an O vacancy in amorphous InGaZnO4 (cooled at 3 K/ps) (Fermi level at the conduction band minimum, against ½O2) was studied in DD-PBE0 (remark: a learned potential made the glass; not checked against measurements), where its spread (σ) between samples of the formation energy at the lowest-energy site, charge state +2 equals 0.23 eV and its spread (σ) between samples of the formation energy at the lowest-energy site, charge state 0 equals 0.16 eV.